Calculated properties

PBEsol gives the band of the antisymmetric deformation of CH3 bonded to C (6 modes per cell) at the reacting site after the step O-HfCl3* + tBuOH → O-HfCl2(OtBu)* + HCl (earlier: HfCl4 binds at O-H and loses Cl as HCl) on hydroxylated α-cristobalite SiO$_2$(101) (single silanols, 4.9 OH/nm²) (slab model with a cell area of 1.6 nm²) (remark: not checked against measurements; the product may have lower forms) an infrared intensity I$_⊥$ (per cell, field perpendicular to the surface plane) of 8.3 km/mol.